* rhombohedral Y5Ni2Rh3 (10-14) surface in R-3m: r²SCAN work function 3.02 eV
* hexagonal BaPtBi in P-6m2: r2SCAN+rVV10, from the Fermi surface average plasma frequency 3.97 eV
* Sr4Al2Ir2SbAsO6 in Pc: r²SCAN atomic volume 16.4 A^3/atom
* IrAlSi6 in R-3, (11-20) surface: r²SCAN (remark: may be polar) surface formation energy 1.46 J m⁻²